{"compound": "orthorhombic CaNi2P4", "space_group": "Fddd, #70", "system": "(100) face, 6.4-Å-thick slab", "method": "DFT-PBEsol", "vacuum work function [eV]": 4.37}
{"compound": "orthorhombic PuSb2", "space_group": "Cmce, #64", "system": "(110) face, 8.6-Å-thick slab", "method": "PBEsol+SOC", "total magnetic moment per atom [μB per atom]": 1.64}